BaSrTiHfO6 (space group I-4, #82), (110) biaxial strain, ε = -2%
functional: HSE06
calculated minimum direct band gap: 4.164 eV

AlOCl, sheet
functional: HSEsol
calculated minimum direct band gap: 7.516 eV

Sn3GeSi2N8 (space group Pm), +1.5% biaxial strain in the (010) plane
functional: optB88-vdW
calculated minimum direct band gap: 1.033 eV

mullite-type Bi2Al4O9
functional: PBE
calculated minimum direct band gap: 2.764 eV

ZrC (space group P63mc, #186), initial symmetry P63mc, configuration 1
functional: PBE
calculated minimum direct band gap: 0.723 eV

ScGa2AlO6 (space group R3, #146)
functional: revPBE
calculated minimum direct band gap: 3.631 eV

Cu2CdSnS4 (space group I-42m, #121), lattice fixed to that of Cu2ZnSnS4
functional: PBEsol
remark: doubtful: the gap is so narrow that the bands may be crossed or inverted
calculated minimum direct band gap: 0.142 eV
experiment: unstrained Cu2CdSnS4 (tetragonal, I-42m): band gap 1.39 eV

KNaZn2F6 (space group Fm-3m)
functional: HSE03
calculated minimum direct band gap: 5.519 eV